## rhombohedral Li7SbS6 [R3]
r²SCAN with independent particles and HSE06's gap, where absorption reaches 1 per μm results
remark: 0.63 eV above the gap
photon energy at which the absorption coefficient reaches 1 μm⁻¹: 2.44 eV

## Li4Mg2CS2 [P-3m1]
r²SCAN+rVV10 with independent particles and HSE06's gap, where absorption reaches 1 per μm results
remark: by direct transitions alone, 0.72 eV above the indirect gap
photon energy at which the absorption coefficient reaches 1 μm⁻¹: 2.58 eV

## MgGeP2 [I-42d]
r²SCAN with independent particles and r²SCAN's gap, where absorption reaches 1 per μm results
photon energy at which the absorption coefficient reaches 1 μm⁻¹: 2.40 eV

## trigonal Te2Se [P3m1]
r²SCAN with independent particles and optB86b-vdW's gap, where absorption reaches 1 per μm results
photon energy at which the absorption coefficient reaches 1 μm⁻¹: 0.30 eV